DFT results

Neutral interstitial nitrogen (N<sub>i</sub>) in germanium(IV) nitride (Ge<sub>3</sub>N<sub>4</sub>) (I-43d, no. 220) (calculated in a cell of 28 atoms) was studied in PBE0@PBE, where its calculated HOMO-LUMO gap equals 2.101 eV, its total spin magnetic moment of the cell equals 0.999 μ_B and its maximum atom-resolved spin moment equals 0.171 μ_B.

Within PBE, ordered Sn<sub>0.25</sub>Ge<sub>0.125</sub>Si<sub>0.625</sub> (Cm, no. 8) is found to have a calculated HOMO-LUMO gap of 0.079 eV.

Within RPBE, ordered In<sub>0.5</sub>Ga<sub>0.5</sub>As<sub>0.25</sub>Sb<sub>0.75</sub> (P1, no. 1) is found to have a calculated HOMO-LUMO gap of 0.000 eV.

Within PBEsol, a nitrogen-for-oxygen substitution (N<sub>O</sub>) in a sheet of thallous oxide (Tl<sub>2</sub>O) (1 of 12 replaced) is found to have a calculated HOMO-LUMO gap of 0.122 eV.

A platinum-for-lithium substitution (Pt<sub>Li</sub>) (site 1 of 3) in Li<sub>2</sub>MgSi (P-43m, no. 215) (1 of 16 replaced) was studied in r2SCAN, where its calculated HOMO-LUMO gap equals 0.000 eV.

ordered Zr<sub>0.5</sub>Hf<sub>0.5</sub>SSe (P-3m1, no. 164) was studied in LDA, where its calculated HOMO-LUMO gap equals 0.061 eV.

A bismuth-for-selenium substitution (Bi<sub>Se</sub>) in ordered SnS<sub>1.5</sub>Se<sub>0.5</sub> (P2/m, no. 10) (1 of 4 replaced) was studied in B3LYP (remark: doubtful: the moment doesn't fit the electron count, so bands are partly filled on this k-mesh), where its calculated HOMO-LUMO gap equals 0.000 eV, its total spin magnetic moment of the cell equals 0.503 μ_B and its maximum atom-resolved spin moment equals 0.226 μ_B.

An indium-for-germanium substitution (In<sub>Ge</sub>) (next to 3 Ge and 1 Sn) in ordered Sn<sub>0.25</sub>Ge<sub>0.75</sub> (P6<sub>3</sub>mc, no. 186) (1 of 24 replaced) was studied in PBE+D3(BJ), where its calculated HOMO-LUMO gap equals 0.000 eV.

Within PBEsol+D3(BJ), a neutral arsenic-site vacancy (V<sub>As</sub>) (site 2 of 3) in ordered Al<sub>0.6</sub>In<sub>0.4</sub>As<sub>0.6</sub>Sb<sub>0.4</sub> (Cm, no. 8) (calculated in a cell of 30 atoms) is found to have a calculated HOMO-LUMO gap of 0.000 eV.

Neutral antisite molybdenum on the selenium sublattice (Mo<sub>Se</sub>) (site 1 of 4) in ordered W<sub>0.75</sub>Mo<sub>0.25</sub>Se<sub>2</sub> (Pmm2, no. 25) (calculated in a cell of 24 atoms) was studied in rev-vdW-DF2, where its calculated HOMO-LUMO gap equals 0.000 eV.

Within HSE06, a neutral Ge vacancy in Li2Be2GeS (P4mm) (24-atom cell) is found to have a calculated HOMO-LUMO gap of 0.000 eV.

A bismuth-for-sulfur substitution (Bi<sub>S</sub>) in antifluorite potassium sulphide (1 of 8 replaced) was studied in PBEsol0, where its calculated HOMO-LUMO gap equals 1.285 eV, its total spin magnetic moment of the cell equals 1 μ_B and its maximum atom-resolved spin moment equals 0.507 μ_B.

Within WC, Cl<sub>2</sub>CoH<sub>4</sub>O<sub>2</sub> (C2/m, no. 12) is found to have a calculated HOMO-LUMO gap of 0.311 eV.

Within WC, AlN<sub>3</sub>ScY (P3m1, no. 156) is found to have a calculated HOMO-LUMO gap of 0.183 eV.

Within PBE, Cd3HgTe4 (R3m) is found to have a calculated HOMO-LUMO gap of 0.046 eV.

Ge<sub>4</sub>SeSn<sub>3</sub>Te<sub>6</sub> (Cm, no. 8) was studied in PBEsol, where its calculated HOMO-LUMO gap equals 0.164 eV.

Within HSE06+D3(BJ)-ATM, a neutral O vacancy (site 2 of 2) in SnO2 (Pbca) (48-atom cell) is found to have a calculated HOMO-LUMO gap of 1.181 eV.

A neutral Se vacancy (site 2 of 3) in Ga4TeSe3 (P3m1) (32-atom cell) was studied in HSE06@PBE, where its calculated HOMO-LUMO gap equals 0.554 eV.

Within rev-vdW-DF2, neutral antisite molybdenum on the tellurium sublattice (Mo<sub>Te</sub>) in ordered MoS<sub>1.5</sub>Te<sub>0.5</sub> (P3m1, no. 156) (calculated in a cell of 24 atoms) is found to have a calculated HOMO-LUMO gap of 0.000 eV.

An oxygen-for-bromine substitution (O<sub>Br</sub>) in ordered CdCl<sub>1.5</sub>Br<sub>0.5</sub> (P3m1, no. 156) (1 of 4 replaced) was studied in r2SCANh+D4, where its calculated HOMO-LUMO gap equals 2.273 eV, its total spin magnetic moment of the cell equals 1 μ_B and its maximum atom-resolved spin moment equals 0.873 μ_B.

A neutral tellurium-site vacancy (V<sub>Te</sub>) (site 4 of 5) in BiSb<sub>3</sub>SeTe<sub>5</sub> (Cm, no. 8) (calculated in a cell of 30 atoms) was studied in PBEsol+D3(BJ), where its calculated HOMO-LUMO gap equals 0.153 eV.

A neutral aluminum-site vacancy (V<sub>Al</sub>) (next to 4 As) in ordered In<sub>0.5</sub>Al<sub>0.5</sub>Sb<sub>0.5</sub>As<sub>0.5</sub> (P3m1, no. 156) (calculated in a cell of 36 atoms) was studied in r2SCAN (remark: doubtful: the moment doesn't fit the electron count, so bands are partly filled on this k-mesh), where its calculated HOMO-LUMO gap equals 0.000 eV.

Sb substituting for Sn (site 1 of 2) in SnSi2 (P3m1) (25% Sb) was studied in LDA, where its calculated HOMO-LUMO gap equals 0.000 eV.

Within PBE, a niobium-for-molybdenum substitution (Nb<sub>Mo</sub>) in beta-molybdenum disilicide (P6<sub>2</sub>22, no. 180) (1 of 9 replaced) is found to have a calculated HOMO-LUMO gap of 0.000 eV.

An ultrathin sheet of LiSbSe<sub>2</sub> (in-plane strain ε<sub>xx</sub> = ε<sub>yy</sub> = +1%) was studied in PBEsol, where its calculated HOMO-LUMO gap equals 0.146 eV.

As substituting for Ge in antifluorite Mg2Ge (Fm-3m) (1 in 8) was studied in PBE, where its calculated HOMO-LUMO gap equals 0.000 eV.

N substituting for C in Ge5C3 (P-43m) (16.7% N) was studied in r2SCAN, where its calculated HOMO-LUMO gap equals 0.000 eV.

Within PBE, a neutral In-on-As antisite (next to 1 Al and 3 In) in In2AlAs3 (P3m1) (24-atom cell) is found to have a calculated HOMO-LUMO gap of 0.000 eV.

Sb substituting for Nb (site 3 of 3) in TaNb3N4 (Pmm2) (8.33% Sb) was studied in LDA, where its calculated HOMO-LUMO gap equals 0.000 eV.

A neutral molybdenum-site vacancy (V<sub>Mo</sub>) in MoSi<sub>6</sub>W<sub>2</sub> (C222, no. 21) (calculated in a cell of 36 atoms) was studied in revPBE, where its calculated HOMO-LUMO gap equals 0.000 eV.

Within LDA, a germanium-for-indium substitution (Ge<sub>In</sub>) in AlIn<sub>2</sub>Sb<sub>3</sub> (I-4m2, no. 119) (with 10% germanium) is found to have a calculated HOMO-LUMO gap of 0.000 eV.

Within PBE+D3(BJ), a bismuth-for-molybdenum substitution (Bi<sub>Mo</sub>) (site 1 of 4) in ordered MoSSe<sub>0.75</sub>Te<sub>0.25</sub> (P3m1, no. 156) (1 of 12 replaced) is found to have a calculated HOMO-LUMO gap of 0.000 eV.